Calculated properties

Task: estimate the r2SCAN with the RPA's correction result for a neutral oxygen vacancy defect in Ba2YMoO6 (Fm-3m).
Answer: RPA-corrected oxygen vacancy formation energy 5.79 eV

Q: What does r2SCAN+DMFT at 1000 K with a fixed double counting give for MnNi2 (I41/amd) (double counting: fixed, kelvin: 1000)?
A: The minimum of the magnetic-ion character at the VBM and at the CBM (DMFT, 0 if gapless or if the gap is set by a wide band) is 0.00 %.

Task: estimate the DFT-r2SCAN result for the (0001) face of ZrZn3 (P6_3/mmc).
Answer: workfunction 3.8 eV

Task: estimate the DFT-HSE06 result for barium metaborate (BaB2O4) (R3c).
Answer: computed lowest direct bandgap 6.68 eV

Task: estimate the DFT-r2SCAN result for GaAlAsP (I2_12_12_1).
Answer: average volume per atom 22 Å³ per atom

Q: What does the study of a defect in HSE06 (with r2SCAN+rVV10's lattice and size correction) give for an antimony vacancy defect in Ba3Sb2O (Pbam)?
A: The distance of the deepest V_Sb transition level from the closest band edge in HSE06 is 0.14 eV and the EC − ED (HSE06) is 0.14 eV.

Q: What does DFT-r2SCAN give for lanthanum digermanide (LaGe2) (Cmcm)?
A: The net magnetic moment μ is 0.0 μB/atom.

Q: What does DFT-r2SCAN give for nitrogen at an interstitial site in Ni7PtSi8 (P-1)?
A: The interstitial nitrogen binding energy is -1.48 eV, the volume change on inserting one N atom is 8.0 Å^3 and the total magnetic moment of the cell with one extra N atom relative to the pristine cell is 0.00 Bohr magnetons.